Computed values

1.55-µm-thick AlGaAs₂ layer doped at 1 × 10¹⁵ cm⁻³ by PBE bands matched to HSE06, with golden-rule ionisation and PBE phonon scattering in an energy-diffusion equation → electric field at α_p = 10⁴ cm⁻¹ 0.412 MV/cm
Ag form of B-substituted siliceous chabazite containing 1 Ge by our DFT code (PBE-D3) → CO binding strength 103 kJ mol⁻¹, CO₂ binding strength 33.5 kJ mol⁻¹, mass density 1.82 g/cm3, limiting pore diameter 3.2 Å
barium disilicide (BaSi₂) (P6/mmm), (20-21) surface by PBE → WF 2.8 eV
NaLiAgTaS₄ (I222) by HSE06 → calculated energy gap 2.7 eV
B19 MoIr (Pmma), (011) surface by PBE → surface energy σ 2.8 J/m^2
NaTaO3 (R3c) by r²SCAN → total magnetic moment per atom 0.0 μB/atom
Si: silicon with 2 B added and 4 Si removed, in charge state −1, structure f3adf7 by r²SCAN → E − E_start -3.93 eV
PdZr₂SnTe₂ (P-4m2) by r²SCAN → cell volume per atom 23 A^3/atom
BaIrSi₃ (I4mm) by PBE → cell volume per atom 20 A^3/atom
Cl–Si–O–Si–Cl dimers by VASP (PBE, initial state) → Si 2p CLS (right atom) 0.91 eV
CsTa₂CP₂ (P4/mmm), (001) surface by PBE → surface energy σ 0.2 J/m^2
Zn(pyz)2(NbOF₅) under +1.5% strain by our DFT code (rVV10) → largest free sphere diameter D_f 3.56 Å, CO₂ binding strength 54.2 kJ mol⁻¹, C₂H₂ binding strength 58.9 kJ mol⁻¹, E_b(Xe) 45.1 kJ mol⁻¹
Ba₂TeF₂ (I4/mmm) by r2SCAN+rVV10 → mass density 5.54 g/cm3, energy relative to competing phases -20 meV per atom, E_coh 5.14 eV atom⁻¹
YOsSi (P4/nmm) by r²SCAN → total magnetic moment per atom 0.0 μB/atom
Nb2O3Br4 (C2) by r2SCAN+rVV10 → total magnetic moment per atom 0.0 μB/atom
LaPd3Se4 (Pm-3n), (110) surface, another cut by r2SCAN+rVV10 → surface energy σ 0.8 J/m^2
HO–Si–Si–OH dimers by PBE → combined strain and steric hindrance energy 0.06 eV per dimer, ionisation potential 4.28 eV
Pd₂In₃Sn (P-4m2) by r²SCAN → mass density 8.55 g/cm3, energy relative to competing phases 8 meV per atom, E_coh 3.55 eV atom⁻¹, density of states at the Fermi level 0.35 per eV per atom
Rh3Ga2Ge5 (Fmm2) by r²SCAN → cell volume per atom 16 A^3/atom
NaScO2 (P63/mmc) by r²SCAN → formation enthalpy -3.1 eV atom⁻¹
Ag(100)|ZnO|NiO at −1.2% strain by VASP (PBE+U) → Φ 3.99 eV, E_ordering 47.7 meV, film stress -2.47 N/m, work per unit area to separate the interface into two free surfaces 0.292 J/m^2
ZnGaAsBr (P6₃/mmc) by r2SCAN+rVV10 → mass density 4.89 g/cm3, energy relative to competing phases 85 meV per atom, E_coh 2.83 eV atom⁻¹
HeZr₈C₄ (R-3m) by r²SCAN → cell volume per atom 16 A^3/atom
titanium disulfide (TiS₂) (P-3m1) by PBE → total magnetic moment per atom 0.0 μB/atom
Eu₂Ir₂I (P-6m2) by r²SCAN → cell volume per atom 28 A^3/atom
Y₂GaTaO₇ (Imma) by r2SCAN+U, scaled to measurement → r2SCAN+U photon energy of the ²E_g → ⁴A_2g line of tetravalent manganese 1.80 eV
ThNiSn (Pnma) by r²SCAN → formation enthalpy -0.6 eV atom⁻¹
HfNbC₂ (P4/mmm) by r²SCAN → mass density 10.38 g/cm3, energy relative to competing phases 16 meV per atom, E_coh 7.87 eV atom⁻¹, density of states at the Fermi level 0.29 per eV per atom
Sr₂Zn₂O₂SeS (P3m1) by r²SCAN → total magnetic moment per atom 0.0 μB/atom
Pd₂Pt₃Ga (P6₃/mcm) by r²SCAN → formation enthalpy -0.3 eV atom⁻¹
BN: monolayer hexagonal BN with 1 C and 1 O added, and 3 B removed, structure 5c03ec by our DFT code (PBEsol) → E − E_start -9.69 eV
NaScSe₂ (R-3m) by HSE06 → calculated direct gap E_g^dir 3.05 eV